First-principles data

## K2CaCdSb2 (P-4m2), +1.2% uniaxial strain along [100]
GGA-PBEsol results
E_strained − E_unstrained: 0.630 meV/atom
stress along the uniaxial loading direction (positive for tension): 0.500 GPa

## AuAsO2 (P21/m), -1.6% biaxial strain in the (001) plane
r²SCAN results
E_strained − E_unstrained: 1.460 meV/atom
half-trace of the in-plane stress tensor (compression negative): -0.953 GPa

## ordered In₀.₅Ga₀.₅P₀.₅Sb₀.₅ (#25), ε_biax = +1% in the (100) plane
WC results
E_strained − E_unstrained: 2.042 meV/atom
half-trace of the in-plane stress tensor (compression negative): 1.186 GPa

## NbVN2 (Imm2), +2.4% uniaxial strain along [001]
SevenNet-l3i5 (machine-learned potential) results
E_strained − E_unstrained: 4.416 meV/atom
stress along the uniaxial loading direction (positive for tension): 5.862 GPa

## AlAgMg₂Se₄ (#121), ε_biax = +2.4% in the (001) plane
GGA-PBEsol results
E_strained − E_unstrained: 3.961 meV/atom
half-trace of the in-plane stress tensor (compression negative): 1.030 GPa

## zinc-blende BP, -2.4% axial strain along [001] at fixed cross-section
PET-MAD-S 1.6 (machine-learned potential) results
E_strained − E_unstrained: 7.009 meV/atom
stress along the uniaxial loading direction (positive for tension): -8.134 GPa

## ordered Sc₀.₇₅Ga₀.₂₅N (#47), ε_biax = +2.4% in the (010) plane
PET-OMat-S (machine-learned potential) results
E_strained − E_unstrained: 14.19 meV/atom
half-trace of the in-plane stress tensor (compression negative): 8.059 GPa

## InCu₂Ta (#225), under biaxial strain of +3% in the (110) plane, other dimensions fixed
PET-OMat-S (machine-learned potential) results
E_strained − E_unstrained: 24.82 meV/atom
half-trace of the in-plane stress tensor (compression negative): 7.821 GPa

## GaAuTi (#216), under biaxial strain of -3.6% in the (001) plane, other dimensions fixed
r²SCAN results
E_strained − E_unstrained: 48.34 meV/atom
half-trace of the in-plane stress tensor (compression negative): -12.34 GPa

## alpha-GeTe, +1.8% shear deformation between [11-20] and [1-100]
AM05 results
E_strained − E_unstrained: 1.112 meV/atom
shear stress: 0.753 GPa

## SrAl2C2 (P-3m1), +1% biaxial strain in the (0001) plane, other dimensions held
r²SCAN results
E_strained − E_unstrained: 2.693 meV/atom
half-trace of the in-plane stress tensor (compression negative): 3.054 GPa

## 3R beta-CuCNS (#160), +2% axial strain along [11-20] at fixed cross-section
BLYP results
E_strained − E_unstrained: 1.125 meV/atom
stress along the uniaxial loading direction (positive for tension): 0.930 GPa

## Cu₃AgNi (#44), ε_biax = -1.5% in the (001) plane
EAM (force field) results
E_strained − E_unstrained: 2.142 meV/atom
half-trace of the in-plane stress tensor (compression negative): -1.708 GPa

## VTl₃Se₄ (#217), ε_biax = +3% in the (111) plane
r²SCAN results
E_strained − E_unstrained: 4.061 meV/atom
half-trace of the in-plane stress tensor (compression negative): 0.760 GPa

## ordered Ga₀.₅Al₀.₅O (#166), under uniaxial strain of -2.4% in the [1-100] direction
HSE results
E_strained − E_unstrained: 6.528 meV/atom
stress along the uniaxial loading direction (positive for tension): -8.587 GPa

## Ba2HfSe4 (I4/mmm), +1.5% biaxial strain in the (001) plane
PET-OMAD-S+D3(BJ) (machine-learned potential) results
E_strained − E_unstrained: 5.010 meV/atom
half-trace of the in-plane stress tensor (compression negative): 1.763 GPa